First-principles data

[r2SCAN+rVV10] fluorinated MgO(111) (13.1 bridging F nm⁻²) with 8.7 HF nm⁻² adsorbed, 0.92 nm² surface cell (remark: a rebuilt layer, which a real surface needn't reach; from a provisional projection): average ICOHP per intact back bond to F or O prior to modification, for surface Mg subsequently coordinated by 1 added F = -1.35 eV, avg. ICOHP of intact Mg–F/Mg–O back bonds, after modification, surface Mg with 1 added F = -1.36 eV